Computed values

| formula | symmetry | case | method | result |
|---|---|---|---|---|
| BaPd₂GaSb | P4/nmm | - | HSE06 | density of electronic states g(E) within roughly 0.2 eV on either side of the Fermi level 0.455 states/eV per atom |
| PdGeSe₄ | - | nanosheet | HSE06 | electron affinity 5.0 eV |
| (10-10) Pd₆SiSb₂ surface | P-62m | 12.1-Å-thick slab | HSE06 | density of electronic states g(E) within roughly 0.2 eV on either side of the Fermi level 0.125 states/eV per atom |
| Mn2AuN | R-3m | (11-20) surface, 8.6 Å film | PBEsol | density of electronic states g(E) within roughly 0.2 eV on either side of the Fermi level 0.680 states/eV per atom; spin polarisation near the Fermi level -19.84 %; largest local magnetic moment (spin contribution) 2.589 Bohr magnetons |
| Nb8Rh | I4/mmm | (110) surface, 6.8 Å film | r²SCAN | density of electronic states g(E) within roughly 0.2 eV on either side of the Fermi level 1.109 states/eV per atom |
| Zr2TiNb3N6 | P3m1 | C substituting for N (site 3 of 6), 1 in 24 | PET-MAD-S 1.6 (machine-learned potential) | substitution energy 1.7 eV |
| Be₇FeCu₈ | I4/mmm | near pair | PET-OMat-S (machine-learned potential) | pair binding energy (negative = bound) -0.313 eV |
| NiC4N2H8O4 | C2/m | - | PBEsol+DMFT | maximum dynamically screened moment of a d shell in the paramagnetic state 1.855 Bohr magnetons; largest instantaneous d-shell magnetic moment 1.895 Bohr magnetons |